DFT results

According to DFT (PBE), a (001) slab of elemental silver (Ag) in Fm-3m (16.0 Å thick film) has a workfunction of 4.02 eV. Experiment gives the (001) surface of Ag (Fm-3m) a work function of 4.64 eV (fcc, single crystal, (001) face).
At the DFT (PBE) level, AuCu3Sn4(10-10) in P-3m1 (7.2 Å thick film) shows a workfunction of 4.24 eV.
At the PBE+D3(BJ) level, a sheet of InGaSe3 in R3m (1-layer slab) (remark: doubtful) shows an electron affinity of 5.67 eV.
At the DFT (PBEsol) level, K4NaCl5(010) in Immm (9.2 Å thick film) shows a specific surface energy of 0.12 J/m2.
At the r2SCAN meta-GGA level, In substituting for Ge (site 1 of 2) in 4H-Ge in P63/mmc (1 in 32) shows a length of lattice vector a of 4.018 Å, a length of lattice vector c of 13.24 Å, an avg. dopant–NN distance (4 neighbors) of 2.559 Å and an atomic volume change ΔΩ/Ω0 of 1.472 %.
According to PET-OMat-S (machine-learned potential), the (10-10) surface of RbMnBr3 in P63/mmc (19.8 Å film) has a specific surface energy of 0.05 J/m2.
At the DFT (PBE) level, TiNbCN in P4/mmm shows a mean density of states in a window of roughly ±0.4 eV centred on EF of 0.403 states/eV per atom.
At the DFT (PBEsol) level, delta′-dititanium nitride(110) (4.4 Å thick film) shows a mean density of states in a window of roughly ±0.2 eV centred on EF of 1.248 states/eV per atom.
According to BLYP, a (100) slab of hafnium germanate (HfGeO4) in Cmmm (13.2 Å thick film) has a calculated energy gap of 1.10 eV.
At the optB86b-vdW level, FePdSi2(001) in P2_1 (18.7 Å thick film) (remark: doubtful: it includes the strain energy of another functional's geometry) shows a specific surface energy of 1.92 J/m2.
According to PBE+D3(BJ), SnZnTe2 in R3m has a calculated energy gap of 0.18 eV.
According to MACE-MPA-0 (machine-learned potential), Ti3Ta2Ru5 in P2/m has a cell volume per atom of 15.0 Å³ per atom.
At the DFT (PBEsol) level, the (010) surface of AlBN2 in Pmc21 (20.1 Å film) shows an ionization potential (IP) of 5.29 eV.
At the DFT-LDA level, F_O (site 8 of 10) in Ta3NbO10 in Pm (10% F-doped) shows a calculated max. energy gap near EF of 1.999 eV and a calculated occupied-unoccupied gap of 0.000 eV.
At the DFT (PBEsol) level, wurtzite indium(III) nitride(10-10) in P6_3mc (6.1 Å thick film) shows a specific surface energy of 1.27 J/m2.
At the DFT-LDA level, NbSnS3Se in P3m1 (remark: doubtful: it includes the strain energy of another functional's geometry) shows a heat of formation of -0.72 eV atom⁻¹.
According to r2SCAN+D3(BJ), a sheet of BiSbSeTe2 in P2_1/m (1-layer slab) has an effective mass of electrons of 0.11 m0.
According to DFT (PBEsol), a (10-10) film of zirconium mononitride (ZrN) (approximately 8 Å thick, with As on the outermost N sites) has a workfunction of 4.90 eV.
According to DFT (PBEsol), O_i^{0} in GeSi3O8 in Cmmm (24-atom supercell, elemental reference states) has a defect formation enthalpy ΔHf of 4.32 eV.
At the r2SCAN meta-GGA level, the (010) surface of HgZn5Te6 in Cm (19.5 Å film) shows an ionization potential (IP) of 5.28 eV.
According to DFT (PBEsol), C_As in GaAlNAs in P3m1 (11.1% C-doped) has a mean density of states in a window of roughly ±0.4 eV centred on EF of 0.133 states/eV per atom.
At the DFT (PBEsol) level, a (001) slab of germanium antimonide (GeSb) in Fm-3m (8.6 Å thick film) shows a ⟨dNN⟩ of 2.795 Å, a film thickness (nucleus to nucleus) of 5.664 Å and a shortest interatomic distance d_min of 2.757 Å.
According to HSE06@PBE, the (11-20) surface of InGaAlP3 in P3m1 (7.9 Å film) has a calculated energy gap of 2.02 eV.
According to r2SCAN+D3(BJ), a sheet of Ga4SeS3 in Cm (1-layer slab) has a ⟨dNN⟩ of 2.348 Å, an out-of-plane distance between the outermost atoms of 4.703 Å, a length of lattice vector a of 3.630 Å and a b of 6.280 Å.